DFT results

PBEsol+DMFT run on Sr2TaNbO6 [Fm-3m] finished: largest long-lived d-shell local moment in the paramagnetic state = 0.314 μB, largest instantaneous d-shell moment m_inst = 1.565 μB, quasiparticle mass enhancement 1/Z = 1.237
r2SCAN meta-GGA run on tetragonal Zr2MoGe2 [P4/mbm] finished: enthalpy of formation = -0.7 eV per atom
r2SCAN meta-GGA run on monoclinic AgSbO2 [P21/m] finished: calculated VBM–CBM gap = 1.7 eV
r²SCANh run on monoclinic SrPO3F [P21/c], substitutional S impurity at the F site, substitution level 1/4 finished: calculated largest spacing between adjacent energy levels near the Fermi level = 4.334 eV, calculated energy separation between the highest filled and lowest empty states = 1.995 eV, net magnetic moment of the simulation cell (spin only) = 1 μB, max. atomic spin moment ms = 0.511 μB
HSEsol run on ZrF4, neutral Zr-site vacancy in a sheet, 40 atoms/cell finished: E_vac − E_VBM = 10.4 eV
optB88-vdW run on orthorhombic Ti2N2S [Cmc21], (010) surface, film 11.8 angstroms in thickness finished: E_vac − E_VBM = 6.1 eV
r2SCAN meta-GGA run on monoclinic Ba3Hf3AsP5 [Cm] finished: cell volume per atom = 25 Å3/atom
HSE06 hybrid DFT run on orthorhombic ScZrZn2 [Cmcm], (010) surface, film 14.0 angstroms in thickness (remark: doubtful: it includes the strain energy of another functional's geometry) finished: surface formation energy = 1.6 J/m2
r²SCAN+rVV10 run on tetragonal BaMgLaRuO6 [I-4], substitutional Sr impurity at the Ba site, substitution level 1/4 (remark: not the ground state) finished: substitutional energy = -0.3 eV
MACE-MPA-0 (machine-learned potential) run on tetragonal CoPt3Ni2Cu2Al8 [I4mm] finished: cell volume per atom = 13 Å3/atom
HSE06 hybrid DFT run on Ba2UCuO6 [I4/m], (100) surface, 8.5 Å film finished: magnetization M = 0.1 μB per atom
r2SCAN meta-GGA run on Ti3VC3 [Cmcm], neutral Ti interstitial, 28-atom cell finished: maximum host-atom displacement Δr_max = 0.628 angstrom
DFT (PBEsol) run on cubic VCrIrSi [F-43m], (110) surface, film 6.2 angstroms in thickness (remark: doubtful) finished: workfunction = 4.7 eV
TPSSh run on orthorhombic ordered Ba0.5Sr0.5LaCuS3 [Amm2] finished: threshold energy for strong absorption (10 per micrometer) = 3.521 eV, R(589 nm) = 19.92 %, n at 589 nm = 2.612, optical constant k at λ = 589 nm = 0.001, n at 193 nm = 2.593, optical constant k at λ = 193 nm = 1.429
r2SCAN meta-GGA run on RuH [Fm-3m], (110) surface, 11.2 Å film finished: surface formation energy = 2.4 J/m2
r2SCAN meta-GGA run on cubic Mg2Th [Fd-3m], neutral Th-on-Mg antisite defect, in the magnesium-rich limit, using a cell of 24 atoms (remark: doubtful) finished: formation enthalpy = 0.6 eV